{"formula": "B3Ca2H13", "sg": "P1", "case": "gap: HSE06", "xc": "the Bethe-Salpeter equation (on r²SCAN's bands, from HSE06's gap)", "photon energy of the first bright exciton (counted from HSE06's gap) [eV]": 3.54}
{"formula": "silver tetrafluoroaurate (AgAuF4)", "sg": "I4/mcm", "case": "gap: HSE06", "xc": "the Bethe-Salpeter equation (on r²SCAN's bands, from HSE06's gap)", "photon energy of the first bright exciton (counted from HSE06's gap) [eV]": 2.15}
{"formula": "sodium yttrium carbonate (NaY(CO3)2)", "sg": "R-3c", "case": "gap: HSE06", "xc": "the Bethe-Salpeter equation (on r²SCAN's bands, from HSE06's gap)", "photon energy of the first bright exciton (counted from HSE06's gap) [eV]": 5.36}
{"formula": "cubic CsClO4", "sg": "F-43m", "case": "gap: HSE06", "xc": "the Bethe-Salpeter equation (on r²SCAN's bands, from HSE06's gap)", "photon energy of the first bright exciton (counted from HSE06's gap) [eV]": 6.10}
{"formula": "KSiF5·H2O", "sg": "Cm", "case": "gap: HSE06", "xc": "the Bethe-Salpeter equation (on r²SCAN's bands, from HSE06's gap)", "photon energy of the first bright exciton (counted from HSE06's gap) [eV]": 7.91}
{"formula": "Na6O2Se", "sg": "Fm-3m", "case": "gap: HSE06", "xc": "the Bethe-Salpeter equation (on r²SCAN's bands, from HSE06's gap)", "photon energy of the first bright exciton (counted from HSE06's gap) [eV]": 1.53}
{"formula": "Br5Cs4Rb", "sg": "R-3m", "case": "gap: HSE06", "xc": "the Bethe-Salpeter equation (on r²SCAN's bands, from HSE06's gap)", "photon energy of the first bright exciton (counted from HSE06's gap) [eV]": 5.08}
{"formula": "O7P2Te", "sg": "Cc", "case": "gap: HSE06", "xc": "the Bethe-Salpeter equation (on r²SCAN's bands, from HSE06's gap)", "photon energy of the first bright exciton (counted from HSE06's gap) [eV]": 4.35}
{"formula": "CaF6Hg2", "sg": "P-62m", "case": "gap: HSE06", "xc": "the Bethe-Salpeter equation (on r²SCAN's bands, from HSE06's gap)", "photon energy of the first bright exciton (counted from HSE06's gap) [eV]": 3.34}
{"formula": "PbCdOCl2", "sg": "C2/m", "case": "gap: HSE06", "xc": "the Bethe-Salpeter equation (on r²SCAN's bands, from HSE06's gap)", "photon energy of the first bright exciton (counted from HSE06's gap) [eV]": 3.65}
{"formula": "CsBaCl3", "sg": "Pnma", "case": "gap: HSE06", "xc": "the Bethe-Salpeter equation (on r²SCAN's bands, from HSE06's gap)", "photon energy of the first bright exciton (counted from HSE06's gap) [eV]": 5.47}
{"formula": "RaBa2Cl6", "sg": "Immm", "case": "gap: HSE06", "xc": "the Bethe-Salpeter equation (on r²SCAN's bands, from HSE06's gap)", "photon energy of the first bright exciton (counted from HSE06's gap) [eV]": 6.00}